Task: estimate the r2SCAN meta-GGA result for Cr3 S1 Se5 V1 (P1).
Answer: magnetic moment per atom 1.10 μB per atom

Task: estimate the HSE06 hybrid DFT result for Ni2 Pt7 (P-31m).
Answer: magnetic moment per atom 0.52 μB per atom

Q: What does MS2 give for Cu1 Rh1 (R-3m) (keeping the PtCu lattice)?
A: The magnetic moment per atom is 0.19 μB per atom.

Q: What does DFT (PBEsol) give for Al1 Cu1 Sm2 (P4/mmm)?
A: The magnetic moment per atom is 2.92 μB per atom.

As measured, Ni0.75Pt0.25 (alloy) has a saturation moment per atom of 0.44 μB.
Q: What does DFT-LDA give for Ni3 Pt1 (R-3m)?
A: The magnetic moment per atom is 0.54 μB per atom.

Task: estimate the HSE06 hybrid DFT result for F6 Fe1 Ni1 (R-3).
Answer: magnetic moment per atom 0.25 μB per atom

Task: estimate the DFT-LDA result for Ga1 Mn1 Pt2 (Fm-3m).
Answer: magnetic moment per atom 0.98 μB per atom

Q: What does r2SCAN meta-GGA give for Ga1 Pt1 V1 (P-62m)?
A: The magnetic moment per atom is 0.65 μB per atom.

Q: What does r2SCAN meta-GGA give for FePt2Sb (I4/mmm)?
A: The magnetic moment per atom is 0.76 μB per atom.

Q: What does r2SCAN meta-GGA give for Al2 Hf1 Mn3 (P4/mmm) (+3.6% [100]/[001] shear strain)?
A: The magnetic moment per atom is 1.53 μB per atom.

Task: estimate the DFT-LDA result for Ge1 Mn2 (I4/mmm).
Answer: magnetic moment per atom 1.04 μB per atom

Q: What does LDA+U give for Ba2FeO2F2 (I4/mmm)?
A: The magnetic moment per atom is 0.57 μB per atom.

Q: What does r2SCAN meta-GGA give for Mn1 Pd3 (Pm-3m) (keeping the MnNi3 lattice)?
A: The magnetic moment per atom is 1.11 μB per atom.

Q: What does DFT (PBEsol) give for B1 Ba2 O6 Ru1 (Fm-3m) (remark: not the ground state)?
A: The magnetic moment per atom is 0.21 μB per atom.

Q: What does TASK give for Ba2 Mn1 O6 Te1 (Fm-3m) (remark: not the ground state)?
A: The magnetic moment per atom is 0.50 μB per atom.

Q: What does GAM give for Co4 Hf3 Zn1 (R-3m)?
A: The magnetic moment per atom is 0.26 μB per atom.

Task: estimate the PBEsol+SOC result for V5Cr (P4/mmm) (on the lattice of Ta5Cr) (remark: doubtful).
Answer: magnetic moment per atom 0.28 μB per atom

Task: estimate the r2SCAN meta-GGA result for Ag2 Eu1 Ga1 Ge1 (I4mm).
Answer: magnetic moment per atom 1.38 μB per atom

Task: estimate the HSE06 hybrid DFT result for Mo1 Ni1 O3 (R-3) (under biaxial strain of -1% in the (0001) plane) (remark: doubtful: the run may have ended in a false, metastable or unconverged electronic or spin state).
Answer: magnetic moment per atom 0.20 μB per atom

Task: estimate the TM result for Al1 Co2 Si1 (Immm).
Answer: magnetic moment per atom 0.29 μB per atom

Q: What does HISS give for Co2 In1 Zr1 (Immm)?
A: The magnetic moment per atom is 0.83 μB per atom.

Q: What does DFT (PBEsol) give for Co4 Rh1 (R-3m)?
A: The magnetic moment per atom is 1.44 μB per atom.

Task: estimate the r2SCAN+rVV10 result for FrFeF6 (R-3m) (on the lattice of FrRuF6).
Answer: magnetic moment per atom 0.38 μB per atom

Q: What does B3LYP give for Mn1 O6 Pd2 (P-31m)?
A: The magnetic moment per atom is 0.33 μB per atom.